Computed values

According to PBE, As6 Ga2 In5 P1 (R3m, rhombohedral) (remark: doubtful: it includes the strain energy of another functional's geometry) has an enthalpy of formation of -0.2 eV per atom. At the PBE level, Ge3Si3N8 (Pm) (remark: doubtful: it includes the strain energy of another functional's geometry) shows an enthalpy of formation of -0.5 eV per atom.